Calculated properties

When bismuth metasilicate (Bi2SiO5) [Cmc21, #36] is calculated with r²SCAN, the net magnetization is 0.00 μB per atom. We ran HSE06 on LaCd3N3 [P63/m, #176] and found that its enthalpy of formation is -0.02 eV per atom. When Na2Ba4O4(O2) [R3m, #160] is calculated with r²SCAN, the V/N is 18.4 Å3/atom. When ScTcBe2 [Fm-3m, #225] is calculated with r²SCAN, the net magnetization is 0.00 μB per atom. When barium sulfate (BaSO4) [I41/amd, #141] is calculated with r²SCAN, the enthalpy of formation is -2.41 eV per atom. Measurements on BaSO4 (Pnma) find a formation enthalpy of -1465 kJ/mol (298.15 K). When BaCa2Sb2 [P-3m1, #164] is calculated with r²SCAN, the V/N is 39.1 Å3/atom. We ran PBEsol on Ba2GaGe3F2 [P-4m2, #115] and found that its calculated density is 5.76 g cm⁻³ and its D(EF) is 0.10 per eV per atom. When Ti2TcPd [Fm-3m, #225] is calculated with PBEsol, the electron-phonon-coupling-weighted log-average phonon energy is 19.4 meV, the defect-free London length λL is 49 nm, the clean-limit coherence length is 1245 nm and the electron–phonon coupling constant times mean square phonon energy is 191 meV². We ran PBE on potassium thiogallate (KGaS2) [I-42d, #122] and found that its net magnetization is 0.00 μB per atom. When ordered Ta0.5Nb0.5SCl [P3m1, #156] is calculated with vdW-DF-cx (remark: with a line 86% as strong at 319 cm⁻¹), the Raman shift of the strongest line above 50 cm⁻¹ is 332 1/cm. When CsCu2Ti2Te8 [Cm, #8] is calculated with r²SCAN+rVV10, the calculated density is 5.74 g cm⁻³, the energy relative to competing phases is 1 meV/atom, the cohesive energy of the solid is 3.60 eV per atom and the D(EF) is 0.22 per eV per atom. When LaSiI [P-3m1, #164] is calculated with r²SCAN, the enthalpy of formation is -1.27 eV per atom. When ZrOSe [P213] is calculated with DD-r²SCANH with spin-orbit coupling, the computed band gap is 2.95 eV. We ran a learned potential, harmonic, on a structure that the potential relaxed and DFT didn't on ZrTi4Tc3 [P4/mmm, #123] and found that its minimum optical mode frequency at Γ from a machine-learning force field (MLFF, imaginary modes negative) is 58 1/cm, its maximum phonon frequency at Γ from a machine-learned interatomic potential (no NAC) is 317 1/cm, its lowest cell-doubling zone-boundary phonon frequency (MLIP, imaginary modes shown as negative) is 28 1/cm, its wavenumber of the largest imaginary mode from a machine-learned force field (written as negative, 0 if absent) is 0 1/cm, its highest phonon frequency from a machine-learned interatomic potential is 319 1/cm and its MLIP-predicted mean phonon wavenumber is 185 1/cm. We ran linear response in r²SCAN on LaGeH [Cmcm, #63] and found that its λ is 0.25. When Pr2ScRhO6 [P21/c, #14] is calculated with PBEsol, the calculated density is 7.02 g cm⁻³. We ran r²SCAN+rVV10 on ReO2I2 [I4/mmm] and found that its computed band gap is 0.00 eV. When Hg3P2Cl2 [C2/m] is calculated with r²SCAN+rVV10, the V/N is 29.2 Å3/atom. We ran linear response in r²SCAN on TiAl3-type TaPd3 and found that its electron-phonon coupling constant λ (r2SCAN) is 0.18. We ran r²SCAN on AlSiTe3 [P-31m, #162] and found that its effective mass of electrons is 0.41 m_e. When Cs4PtAu3 [P-3m1, #164] is calculated with r²SCAN+rVV10, for the best-conducting or the mean polarisation, the energy ħω_pl of the lowest plasma resonance (highest-conductivity or mean polarisation) is 4.48 eV. When ordered AgIn0.5Al0.5Te2 [I-4, #82] (carriers: electrons) is calculated with HSE06 with spin-orbit coupling where it matters, the effective mass of electrons is 0.13 m_e. When LaRhAl4Si2 [P4/mmm, #123] is calculated with r²SCAN, the net magnetization is 0.00 μB per atom. When NaAgO2 [C2/m, #12] is calculated with HSE06, the V/N is 13.2 Å3/atom.